Calculated properties

| Crystal | Symmetry | Theory | Result |
|---|---|---|---|
| LaRhNP | P4/nmm | DFT-r2SCAN | density of states within about 0.2 eV of the Fermi energy 0.408 states/eV per atom |
| Ga2Sc5N7 | C2/m | r²SCAN+SOC | formation energy from the elements -1.57 eV/atom |
| PdCr3 | Pm-3n | DFT-r2SCAN | formation energy from the elements 0.47 eV/atom |
| AlCoMn2 | F-43m | DFT-r2SCAN | theoretical E_gap (HOMO-LUMO) 0.000 eV |